Within r2SCAN+rVV10, chalcopyrite MgSnAs2 (I-42d, no. 122) is found to have an elongation of the equilibrium crystal shape of 1.01, an ECS flatness of 1, a largest {hkl} Wulff area fraction of 41 %, a surface energy weighted by Wulff facet area fractions of 0.806 J m-2, a formation energy at a particle size of 5 nm of -0.229 eV atom⁻¹ and an equilibrium morphology sphericity of 0.95. Within r2SCAN, Sc6SeS3 (P2_1/m, no. 11) is found to have a bulk elastic modulus of 87 GPa. The (10-11) surface of Fe2P-type Pt2Ge (P-62m) was studied in r2SCAN, where its γ_surf equals 1.3 J m-2. Within r2SCAN+rVV10, PuNi2Ga (P6_3/mmc, no. 194) is found to have a calculated density of 11.16 g/cm^3, a decomposition energy (negative if stable) of 46 meV per atom, a cohesion energy of 4.53 eV atom⁻¹ and a Fermi-level density of states of 1.00 per eV per atom. Within r2SCAN, a (11-2)-oriented surface of LaSeS (P2_1/c, no. 14) is found to have a γ_surf of 0.6 J m-2. Mg2MnWO6 (P-1) was studied in r2SCAN+U, where its average volume per atom equals 11 Å^3/atom. Within r2SCAN, anti-bixbyite trizinc dinitride is found to have a calculated density of 6.49 g/cm^3, a decomposition energy (negative if stable) of -23 meV per atom and a cohesion energy of 2.83 eV atom⁻¹. In the lab, it shows a density of 6.22 g/cm³ (cubic, 298 K). A (101)-oriented surface of AgInSiSe4 (I-4, no. 82) was studied in r2SCAN+rVV10 (remark: may be polar), where its γ_surf equals 0.6 J m-2. A (010)-oriented surface of calcium monoaluminate (CaAl2O4) (P2_1/m, no. 11) was studied in the study of adsorption in HSE06 (starting from r2SCAN's structures) (remark: at this coverage), where its hydrogen adsorption energy calculated with the HSE06 hybrid functional equals 1.71 eV. SrYGa3O7 (Cmm2) was studied in r2SCAN, where its calculated density equals 5.00 g/cm^3, its decomposition energy (negative if stable) equals 32 meV per atom and its cohesion energy equals 5.50 eV atom⁻¹. β-NaFeO2-type lithium gallium sulfide was studied in an optimally tuned hybrid (PBE-based, with a spin-orbit correction), where its computed Eg,dir − Eg,fund (OT hybrid functional) equals 0.00 eV. Sm3ErO6 (Ia-3, no. 206) was studied in DD-r2SCANH (remark: 4f levels left out), where its offset of the lowest direct gap above the band gap computed with DD-r²SCANH equals 0.03 eV. SrCa2P2 (P-3m1, no. 164) was studied in HSE06, where its magnetic moment equals 0.0 μ_B/atom. GeSiSe4 (I-4, no. 82) was studied in r2SCAN, where its bulk elastic modulus equals 22 GPa. Sr4Hf3TiO12 (P-1, no. 2) was studied in r2SCAN, where its average volume per atom equals 13 Å^3/atom. Within r2SCAN, a (111)-oriented surface of Ca3HgTi8F40 (Cm, no. 8) is found to have a γ_surf of 0.2 J m-2.